First-principles data

MoZnAl2 intermetallic (I-4m2) / SevenNet-0 (machine-learned potential) / elastic constant C44 42.06 GPa / Poisson's ratio (Hill average) 0.429 / longitudinal speed of sound in a polycrystal 5.438 km/s / transverse speed of sound in a polycrystal 1.913 km/s / elastic Debye temperature 264.0 K
barium molybdenum copper nitride Ba2MoCuN (P4/mmm) / vdW-DF-cx / density of states within about 0.2 eV of the Fermi level 0.732 states/eV per atom / spin polarisation near the Fermi level -36.66 % / largest spin moment on one atom 1.453 μB